DFT results

(2×1)-reconstructed Si(100) carrying one Cl on every dimer atom, etch step (*Ge)2SiCl2 → the surface without it + SiCl2(g) (SiCl2 leaving; once the site has reacted with 1 Cl2; Ge in place of two of the site's Si neighbours), lateral cell area of 1.18 nm²; transition-state theory on r2SCAN+rVV10 (remark: this method missed its lab check on barriers; a lower path may exist; includes the strain of a crowded layer); log10 of the rate constant of crossing the barrier in s⁻¹ (25 °C) -4.7; log10 of the rate constant of crossing the barrier in s⁻¹ (250 °C) 3.4; log10 of the rate constant of crossing the barrier in s⁻¹ (600 °C) 7.8
SiO2(101) (α-cristobalite, 4.9 single silanols/nm²), reaction O-H* + SiMe3(NHSiMe3) → O-SiMe2(NHSiMe3)* + CH4 (first ligand exchange), periodic cell with a 1.63 nm² cross section; transition-state theory on HSE06-D3(BJ)//r2SCAN+rVV10 (remark: r2SCAN+rVV10 missed its lab check on barriers); log10 of the rate constant of crossing the barrier in s⁻¹ (from the adsorbed state, 100 °C) -12.7; log10 of the rate constant of crossing the barrier in s⁻¹ (from the adsorbed state, 200 °C) -7.5; log10 of the rate constant of crossing the barrier in s⁻¹ (from the adsorbed state, 300 °C) -4.1; log10 of the rate constant of crossing the barrier in s⁻¹ (from the adsorbed state, 400 °C) -1.7
Si(001)-(2×1):H surface with SB steps of the rebonded type, bare only at the reaction site, reaction Si2H6(g) → Si2H5* + H* (dissociative adsorption) at two neighbouring rebonded atoms at a step's foot (bare Ge and bare Ge), 4.73 nm² slab cell; transition-state theory on rev-vdW-DF2//r2SCAN+rVV10 (remark: r2SCAN+rVV10 missed its lab check on barriers); log10 of the rate constant of crossing the barrier in s⁻¹ (from the adsorbed state, 1000 °C) 11.3